According to HSE06, C17H13BrN4O2 (P-1) has a calculated least direct gap of 3.35 eV and a calculated band gap with spin-orbit coupling of 3.35 eV.

According to HSE06, ZnNiF5 (C2/c) has a calculated least direct gap of 3.26 eV.

According to HSE06, C11H12O2 (P-1) has a calculated least direct gap of 4.20 eV and a calculated band gap with spin-orbit coupling of 4.11 eV.

At the r²SCAN+U level, TlScPuBr6 (P-31c) shows a calculated least direct gap of 0.14 eV and a calculated band gap with spin-orbit coupling of 0.00 eV.

According to HSE06, Cs3Ag3Ta2S8 (C2) has a calculated least direct gap of 3.31 eV, a calculated band gap with spin-orbit coupling of 3.10 eV and a calculated least direct gap with spin-orbit coupling of 3.28 eV.

At the HSE06 level, MgMn2WO6 (P2_1/c) shows a calculated least direct gap of 3.47 eV and a calculated band gap with spin-orbit coupling of 3.28 eV.

At the HSE06 level, Sr2BiBr (R-3m) shows a calculated least direct gap of 1.14 eV, a calculated band gap with spin-orbit coupling of 0.61 eV and a calculated least direct gap with spin-orbit coupling of 0.61 eV.

According to HSE06, FeV3O8 (C2) has a calculated least direct gap of 1.45 eV.

At the HSE06 level, CuC5O2N2H3Br (Pmc2_1) shows a calculated least direct gap of 1.60 eV.

According to HSE06, LiNpSbS4 (Imma) has a calculated least direct gap of 1.32 eV.

At the HSE06 level, CsKF3 (P2_1/m) shows a calculated least direct gap of 3.24 eV.

At the HSE06 level, Rb3SnSb3 (Cm) shows a calculated least direct gap of 0.16 eV, a calculated band gap with spin-orbit coupling of 0.11 eV and a calculated least direct gap with spin-orbit coupling of 0.11 eV.